Formula, Space group, Functional, Remark, ΔE_mix vs. C2/m MgPb3S4 and C2/m ZnPb3S4 [meV per atom]
MgZnPb6S8, "P-1, no. 2", PET-OMAD-S (machine-learned potential), doubtful: the cell and its end members may not have kept one structure, 1.104